- Ru(0001) (clean surface), reaction Ru(EtCp)2 → C14H17Ru* + H* (by C-H scission; Ru(EtCp)2 = bis(ethylcyclopentadienyl)ruthenium) at a full inhibitor layer of ethanethiol (bound by EtSH → C2H5S* + ½ H2; 6.3 per nm²), surface cell area 1.57 nm²: r²SCAN+rVV10 (remark: not checked against measurements; a higher saddle may lie on the way; an unconfirmed saddle) energy of the transition state with respect to the separated reactants 2.25 eV, transition-state energy relative to the adsorbed state 2.96 eV, ΔETS = ETS(with inhibitor) − ETS(without inhibitor), best site on each surface 4.54 eV
- amorphous Ta2O5 with 4.7×10¹⁴ OH/cm², reaction O-H* + MoOF4 → O-MoF4(OH)*, surface cell area 1.27 nm²: ωB97M-V//r²SCAN+rVV10 (remark: r2SCAN+rVV10 missed its lab check on barriers; a lower path may exist; a proton moves first, over the path's highest saddle; one patch of a glass that a learned potential made; other bonds change too; the slab has a lower form) transition-state energy (relative to the separated reactants, after a proton's move) -1.03 eV
- amorphous SiO2 with 4.1×10¹⁴ OH/cm², reaction O-[C4H12NSi]* + HfCp(NMe2)3 → O-Hf(C5H5)(NMe2)2* + [C4H12NSi]NMe2 (HfCp(NMe2)3 = (cyclopentadienyl)tris(dimethylamido)hafnium) at a full inhibitor layer of bis(dimethylamino)dimethylsilane (bound by SiMe2(NMe2)2 + H* → SiC4H12N* + C2H7N; 2.1 per nm²), surface cell area 1.45 nm²: r²SCAN+rVV10 (remark: not checked against measurements; an unconfirmed saddle; one patch of a glass that a learned potential made; the slab has a lower form) energy of the transition state with respect to the separated reactants 1.56 eV, transition-state energy relative to the adsorbed state 2.35 eV
- Cu(111) (clean surface), reaction Si2Cl6 → Si(SiCl3)Cl2* + Cl*, surface cell area 0.88 nm²: RPBE//r²SCAN+rVV10 (remark: r2SCAN+rVV10 missed its lab check on barriers) energy of the transition state with respect to the separated reactants 1.99 eV
- amorphous Si2N2O, reaction Si-N + H2O → Si-OH + H-N of one molecule with one Si-N bond, at one 1.87 Å bond picked for a low product, with the attacked Si bonded to 1 O and 3 N, and the leaving N to 3 Si at angles of 89° and 153° to the bond: r²SCAN+rVV10 (remark: barely checked against measurements; a learned potential made the glass; probably about 0.2 eV too low, to judge by coupled cluster on molecules; the highest of 2 saddles; a higher saddle may lie on the way) barrier height ΔE‡ relative to the infinitely separated molecule and glass 0.63 eV, reaction barrier measured from the molecule's most stable state beside the bond 1.14 eV
- amorphous HfO2 with 6.7×10¹⁴ OH/cm², reaction [C4H4N]* + HfCp(NMe2)3 → NMe2* + [C4H4N]Hf(C5H5)(NMe2)2 (HfCp(NMe2)3 = (cyclopentadienyl)tris(dimethylamido)hafnium) at a full inhibitor layer of pyrrole (bound by pyrrole + OH* → C4H4N* + H2O; 3.3 per nm²), surface cell area 1.19 nm²: HSE06-D3(BJ)//r²SCAN+rVV10 (remark: not checked against measurements; an unconfirmed saddle; one patch of a glass that a learned potential made) energy of the transition state with respect to the separated reactants 0.19 eV, transition-state energy relative to the adsorbed state 1.30 eV
- bare W(110), reaction [C6H5N]H* + HfCp2Cl2 → [C6H5N]Hf(C5H5)2Cl* + HCl (HfCp2Cl2 = dichlorobis(cyclopentadienyl)hafnium) at a full inhibitor layer of aniline (bound by aniline → C6H6N* + ½ H2; 2.0 per nm²), 1.48 nm² cell: rev-vdW-DF2//r²SCAN+rVV10 (remark: not checked against measurements; from a constrained structure, not a true saddle) energy of the transition state with respect to the separated reactants 0.19 eV, transition-state energy relative to the adsorbed state 1.08 eV
- amorphous Al2O3 with 7.2×10¹⁴ OH/cm², reaction MoCl5 → MoCl4* + Cl* at a full inhibitor layer of methanesulfonic acid (bound by MeSO3H + OH* → CH3SO3* + H2O; 3.6 per nm²), less one molecule per cell,, surface cell area 1.11 nm²: rev-vdW-DF2//r²SCAN+rVV10 (remark: not checked against measurements; an unconfirmed saddle; one patch of a glass that a learned potential made; the slab has a lower form) energy of the transition state with respect to the separated reactants -0.39 eV, transition-state energy relative to the adsorbed state 0.52 eV, ΔETS = ETS(with inhibitor) − ETS(without inhibitor), best site on each surface 1.02 eV